Simulation summary

DFT-r2SCAN predicts that TaRh3Zn2 (P4/mmm) has a states at the Fermi level per eV per atom of its element (Ta 5d) of 0.39, a states at the Fermi level per eV per atom of its element (Rh 4d) of 0.32 and a states at the Fermi level per eV per atom of its element (Zn 3d) of 0.006.
DFT-r2SCAN gives Th7Pb (Fm-3m) a states at the Fermi level per eV per atom of its element (Th 6d) of 0.99, a states at the Fermi level per eV per atom of its element (Th 5f) of 0.43, a states at the Fermi level per eV per atom of its element (Pb 6s) of 0.018 and a states at the Fermi level per eV per atom of its element (Pb 6p) of 0.26.
DFT-r2SCAN gives MnFe4Ru (F-43m) a states at the Fermi level per eV per atom of its element (Mn 3d) of 0.32, a states at the Fermi level per eV per atom of its element (Fe 3d) of 0.73 and a states at the Fermi level per eV per atom of its element (Ru 4d) of 0.74.
DFT-r2SCAN predicts that Mg14HfZr (Pm) has a states at the Fermi level per eV per atom of its element (Hf 5d) of 1.50 and a states at the Fermi level per eV per atom of its element (Zr 4d) of 1.70.
DFT-r2SCAN predicts that Sr5Rh2 (C2/c) has a states at the Fermi level per eV per atom of its element (Sr 4d) of 0.43 and a states at the Fermi level per eV per atom of its element (Rh 4d) of 0.25.
DFT-r2SCAN gives HfPd7Sb2 (I4/mmm) a states at the Fermi level per eV per atom of its element (Hf 5d) of 0.18, a states at the Fermi level per eV per atom of its element (Pd 4d) of 0.19, a states at the Fermi level per eV per atom of its element (Sb 5s) of 0.029 and a states at the Fermi level per eV per atom of its element (Sb 5p) of 0.53.
DFT-r2SCAN predicts that NbGe (Cmcm) has a states at the Fermi level per eV per atom of its element (Nb 4d) of 0.67, a states at the Fermi level per eV per atom of its element (Ge 4s) of 0.010 and a states at the Fermi level per eV per atom of its element (Ge 4p) of 0.12.
DFT-r2SCAN predicts that TaCoAs (P-62m) has a states at the Fermi level per eV per atom of its element (Ta 5d) of 0.98, a states at the Fermi level per eV per atom of its element (Co 3d) of 0.92, a states at the Fermi level per eV per atom of its element (As 4s) of 0.028 and a states at the Fermi level per eV per atom of its element (As 4p) of 0.061.
DFT-r2SCAN gives AgPoF6 (Fm-3m) a states at the Fermi level per eV per atom of its element (Ag 4d) of 0.63, a states at the Fermi level per eV per atom of its element (Po 6p) of 0.025 and a states at the Fermi level per eV per atom of its element (F 2p) of 0.094.
DFT-r2SCAN predicts that Nb2AlB6 (P6/mmm) has a states at the Fermi level per eV per atom of its element (Nb 4d) of 0.84, a states at the Fermi level per eV per atom of its element (Al 3p) of 0.033 and a states at the Fermi level per eV per atom of its element (B 2p) of 0.11.
DFT-r2SCAN predicts that YScZn6 (P4/mmm) has a states at the Fermi level per eV per atom of its element (Y 4d) of 0.58, a states at the Fermi level per eV per atom of its element (Sc 3d) of 0.68 and a states at the Fermi level per eV per atom of its element (Zn 3d) of 0.008.
DFT-r2SCAN predicts that Ti4Nb2Ge3N3 (C2/c) has a states at the Fermi level per eV per atom of its element (Ti 3d) of 0.81, a states at the Fermi level per eV per atom of its element (Nb 4d) of 0.67, a states at the Fermi level per eV per atom of its element (Ge 4s) of 0.025, a states at the Fermi level per eV per atom of its element (Ge 4p) of 0.24 and a states at the Fermi level per eV per atom of its element (N 2p) of 0.068.
DFT-r2SCAN predicts that SrIn3 (P63/mmc) has a states at the Fermi level per eV per atom of its element (Sr 4d) of 0.58, a states at the Fermi level per eV per atom of its element (In 5s) of 0.064 and a states at the Fermi level per eV per atom of its element (In 5p) of 0.49.
r2SCAN+U+rVV10 predicts that Ag2CuCl6 (P21/c) has a states at the Fermi level per eV per atom of its element (Ag 4d) of 0.076, a states at the Fermi level per eV per atom of its element (Cu 3d) of 0.003 and a states at the Fermi level per eV per atom of its element (Cl 3p) of 0.052.
DFT-r2SCAN gives YSc2Ni9 (R-3m) a states at the Fermi level per eV per atom of its element (Y 4d) of 0.49, a states at the Fermi level per eV per atom of its element (Sc 3d) of 0.48 and a states at the Fermi level per eV per atom of its element (Ni 3d) of 0.76.
DFT-r2SCAN predicts that LaFe6Si6 (P6/mmm) has a states at the Fermi level per eV per atom of its element (La 5d) of 0.52, a states at the Fermi level per eV per atom of its element (La 4f) of 0.049, a states at the Fermi level per eV per atom of its element (Fe 3d) of 0.49 and a states at the Fermi level per eV per atom of its element (Si 3p) of 0.14.
DFT-r2SCAN gives ZrAgInSn (Pmmm) a states at the Fermi level per eV per atom of its element (Zr 4d) of 0.75, a states at the Fermi level per eV per atom of its element (Ag 4d) of 0.040, a states at the Fermi level per eV per atom of its element (In 5s) of 0.065, a states at the Fermi level per eV per atom of its element (In 5p) of 0.20, a states at the Fermi level per eV per atom of its element (Sn 5s) of 0.051 and a states at the Fermi level per eV per atom of its element (Sn 5p) of 0.18.
DFT-r2SCAN predicts that YZnAl (Ima2) has a states at the Fermi level per eV per atom of its element (Y 4d) of 0.84, a states at the Fermi level per eV per atom of its element (Zn 3d) of 0.012 and a states at the Fermi level per eV per atom of its element (Al 3p) of 0.27.
DFT-r2SCAN gives ScCu4Zn2Al (R-3m) a states at the Fermi level per eV per atom of its element (Sc 3d) of 1.13, a states at the Fermi level per eV per atom of its element (Cu 3d) of 0.081, a states at the Fermi level per eV per atom of its element (Zn 3d) of 0.012 and a states at the Fermi level per eV per atom of its element (Al 3p) of 0.22.
DFT-r2SCAN gives RhCu2Zn (I-4m2) a states at the Fermi level per eV per atom of its element (Rh 4d) of 0.62, a states at the Fermi level per eV per atom of its element (Cu 3d) of 0.11 and a states at the Fermi level per eV per atom of its element (Zn 3d) of 0.013.
DFT-r2SCAN predicts that CaAg10In2 (Fmmm) has a states at the Fermi level per eV per atom of its element (Ca 3d) of 0.33, a states at the Fermi level per eV per atom of its element (Ag 4d) of 0.039, a states at the Fermi level per eV per atom of its element (In 5s) of 0.082 and a states at the Fermi level per eV per atom of its element (In 5p) of 0.45.
DFT-r2SCAN predicts that Au6InAl (C2/m) has a states at the Fermi level per eV per atom of its element (Au 5d) of 0.089, a states at the Fermi level per eV per atom of its element (In 5s) of 0.20, a states at the Fermi level per eV per atom of its element (In 5p) of 0.37 and a states at the Fermi level per eV per atom of its element (Al 3p) of 0.29.
DFT-r2SCAN gives Sc6Pd5Zn (Cmmm) a states at the Fermi level per eV per atom of its element (Sc 3d) of 0.68, a states at the Fermi level per eV per atom of its element (Pd 4d) of 0.20 and a states at the Fermi level per eV per atom of its element (Zn 3d) of 0.012.
DFT-r2SCAN predicts that HfZrTiPd4As4 (Pm) has a states at the Fermi level per eV per atom of its element (Hf 5d) of 0.24, a states at the Fermi level per eV per atom of its element (Zr 4d) of 0.28, a states at the Fermi level per eV per atom of its element (Ti 3d) of 0.32, a states at the Fermi level per eV per atom of its element (Pd 4d) of 0.071, a states at the Fermi level per eV per atom of its element (As 4s) of 0.004 and a states at the Fermi level per eV per atom of its element (As 4p) of 0.059.
DFT-r2SCAN gives Ca2Pd2Ga (Immm) a states at the Fermi level per eV per atom of its element (Ca 3d) of 0.27, a states at the Fermi level per eV per atom of its element (Pd 4d) of 0.16, a states at the Fermi level per eV per atom of its element (Ga 4s) of 0.040 and a states at the Fermi level per eV per atom of its element (Ga 4p) of 0.85.
DFT-r2SCAN predicts that PdAu2Zn4 (Cmmm) has a states at the Fermi level per eV per atom of its element (Pd 4d) of 0.14, a states at the Fermi level per eV per atom of its element (Au 5d) of 0.076 and a states at the Fermi level per eV per atom of its element (Zn 3d) of 0.006.
DFT-r2SCAN gives Zr2Pt2Ge (P4/mbm) a states at the Fermi level per eV per atom of its element (Zr 4d) of 0.53, a states at the Fermi level per eV per atom of its element (Pt 5d) of 0.14, a states at the Fermi level per eV per atom of its element (Ge 4s) of 0.046 and a states at the Fermi level per eV per atom of its element (Ge 4p) of 0.25.
DFT-r2SCAN gives Y2Co2IrB6 (Cmmm) a states at the Fermi level per eV per atom of its element (Y 4d) of 0.20, a states at the Fermi level per eV per atom of its element (Co 3d) of 0.82, a states at the Fermi level per eV per atom of its element (Ir 5d) of 0.55 and a states at the Fermi level per eV per atom of its element (B 2p) of 0.21.
DFT-r2SCAN predicts that YFe4Al (F-43m) has a states at the Fermi level per eV per atom of its element (Y 4d) of 0.75, a states at the Fermi level per eV per atom of its element (Fe 3d) of 1.07 and a states at the Fermi level per eV per atom of its element (Al 3p) of 0.56.
DFT-r2SCAN gives LaAl5 (P6/mmm) a states at the Fermi level per eV per atom of its element (La 5d) of 0.80, a states at the Fermi level per eV per atom of its element (La 4f) of 0.15 and a states at the Fermi level per eV per atom of its element (Al 3p) of 0.28.
DFT-r2SCAN predicts that WFe3Al2 (P4/mmm) has a states at the Fermi level per eV per atom of its element (W 5d) of 0.39, a states at the Fermi level per eV per atom of its element (Fe 3d) of 0.69 and a states at the Fermi level per eV per atom of its element (Al 3p) of 0.14.
DFT-r2SCAN predicts that PdInGe (F-43m) has a states at the Fermi level per eV per atom of its element (Pd 4d) of 0.14, a states at the Fermi level per eV per atom of its element (In 5s) of 0.044, a states at the Fermi level per eV per atom of its element (In 5p) of 0.23, a states at the Fermi level per eV per atom of its element (Ge 4s) of 0.044 and a states at the Fermi level per eV per atom of its element (Ge 4p) of 0.45.